DFT results

1. GaN [P63mc, No. 186], PKA on the N sublattice, wurtzite structure, bonded to 4 Ga, 192-atom cell at 0 K, kicked along [0.11 0.08 -0.19 -1], 10° from pointing at a bonded neighbour, on a line that passes 0.3 Å from the Ga atom 1.9 Å ahead, one trajectory after a recoil of 32.6 eV: HSE06 on r²SCAN geometries (remark: not checked against measurements) potential energy over the perfect crystal's (at the trajectory's highest frame) 26.34 eV
2. Sb2Te3, PKA on the Te sublattice, tetradymite structure, bonded to 3 Sb, 140-atom cell at 0 K, at r2SCAN+rVV10's lattice, kicked about 3° off the line of one of its bonds, towards that neighbour, 3° from pointing at a bonded neighbour, 53° from the c axis, on a line that passes 0.2 Å from the Sb atom 3.0 Å ahead, one trajectory after a recoil of 35.7 eV: PBEsol on r²SCAN geometries (remark: not checked against measurements) potential energy over the perfect crystal's (at the trajectory's highest frame) 18.18 eV
3. Si2N2O, recoiling Si atom, sinoite structure, axes c < b < a, bonded to 3 N and 1 O, 200-atom cell at 0 K, kicked about 3° off the line of one of its bonds, towards that neighbour, 3° from pointing at a bonded neighbour, 97° from the c axis, on a line that passes 0.1 Å from the O atom 1.6 Å ahead, one trajectory after a recoil of 32.6 eV: PBEsol on r²SCAN geometries (remark: not checked against measurements) potential energy over the perfect crystal's (at the trajectory's highest frame) 23.33 eV
4. InGaZnO4, PKA on the O sublattice, layered, Ga/Zn-ordered structure, axes b < a < c, bonded to 3 In and 1 Zn, 182-atom cell at 0 K, kicked along [0.54 -0.85 1], 38° from pointing at a bonded neighbour, on a line that passes 0.7 Å from the O atom 4.7 Å ahead, one trajectory after a recoil of 18.8 eV: r²SCAN molecular dynamics (remark: may be off, as a trajectory didn't conserve energy well) potential energy over the perfect crystal's (at 28.63 fs) 11.28 eV, potential energy over the perfect crystal's (at 41.47 fs) 13.68 eV, potential energy over the perfect crystal's (at 63.05 fs) 13.07 eV, potential energy over the perfect crystal's (at 94.76 fs) 12.90 eV, potential energy over the perfect crystal's (at 138.74 fs) 12.87 eV, potential energy over the perfect crystal's (at 209.11 fs) 11.30 eV
5. AlF3, PKA on the Al sublattice, α-AlF3 structure, bonded to 6 F, 176-atom cell at 0 K, kicked along [-0.73 1 -0.27 0.68], 43° from pointing at a bonded neighbour, on a line that passes 0.8 Å from the F atom 3.6 Å ahead, one trajectory after a recoil of 29.7 eV: PBEsol on r²SCAN geometries (remark: not checked against measurements) potential energy over the perfect crystal's (at the trajectory's highest frame) 20.15 eV
6. BN, recoiling B atom, hexagonal BN structure, bonded to 3 N, 192-atom cell at 0 K, at r2SCAN+rVV10's lattice, kicked along [-0.54 -0.46 1 0.4], 43° from pointing at a bonded neighbour, on a line that passes 0.8 Å from the B atom 5.0 Å ahead, one trajectory after a recoil of 32.6 eV: r2SCAN (remark: not checked against measurements) potential energy over the perfect crystal's (at the trajectory's highest frame) 26.41 eV
7. MoS2, PKA on the S sublattice, 2H polytype, bonded to 3 Mo, 150-atom cell at 0 K, at r2SCAN+rVV10's lattice, kicked along [0.8 -1 0.2 -0.14], 60° from pointing at a bonded neighbour, on a line that passes 1.4 Å from the S atom 2.8 Å ahead, one trajectory after a recoil of 13.1 eV: r²SCAN molecular dynamics potential energy over the perfect crystal's (at 3.82 fs) 0.63 eV, potential energy over the perfect crystal's (at 5.12 fs) 1.07 eV, potential energy over the perfect crystal's (at 7.79 fs) 2.16 eV, potential energy over the perfect crystal's (at 12.08 fs) 3.99 eV, potential energy over the perfect crystal's (at 18.51 fs) 5.90 eV, potential energy over the perfect crystal's (at 27.61 fs) 6.84 eV
8. GaP [F-43m], recoiling P atom, bonded to 4 Ga, 144-atom cell at 0 K, kicked about 3° off [100], 52° from pointing at a bonded neighbour, on a line that passes 1.8 Å from the Ga atom 4.2 Å ahead, one trajectory after a recoil of 13.1 eV: HSE06 on r²SCAN geometries (remark: not checked against measurements) potential energy over the perfect crystal's (at the trajectory's highest frame) 11.04 eV
9. HfO2, PKA on the Hf sublattice, monoclinic baddeleyite structure, axes a < b < c, β = 99°, bonded to 7 O, 192-atom cell at 0 K, kicked along [-1 0.71 -0.52], 22° from pointing at a bonded neighbour, on a line that passes 0.8 Å from the O atom 4.9 Å ahead, one trajectory after a recoil of 32.6 eV: PBEsol on r²SCAN geometries (remark: not checked against measurements) potential energy over the perfect crystal's (at the trajectory's highest frame) 22.70 eV
10. SiC [P63mc, No. 186], PKA on the C sublattice, 4H polytype, on one of the polytype's inequivalent sites, bonded to 4 Si, 192-atom cell at 0 K, kicked along [0.01 0.04 -0.05 1], 69° from pointing at a bonded neighbour, on a line that passes 0.1 Å from the Si atom 3.1 Å ahead, one trajectory after a recoil of 67.5 eV: RPBE on r²SCAN geometries (remark: not checked against measurements) potential energy over the perfect crystal's (at the trajectory's highest frame) 48.82 eV
11. InGaAs2, PKA on the In sublattice, CuAu-ordered zinc blende structure, bonded to 4 As, 144-atom cell at 0 K, kicked about 3° off [100], 56° from pointing at a bonded neighbour, on a line that passes 1.9 Å from the As atom 4.5 Å ahead, one trajectory after a recoil of 18.8 eV: RPBE on r²SCAN geometries (remark: not checked against measurements) potential energy over the perfect crystal's (at the trajectory's highest frame) 13.23 eV